| Crystal | Symmetry | Case | Method | Strain energy [meV/atom] | Mean in-plane stress (negative in compression) [GPa] |
|---|---|---|---|---|---|
| Ba2MgS2Br2 | I4/mmm | +2.4% biaxial strain in the (001) plane | DFT (LDA) | 8.588 | 2.070 |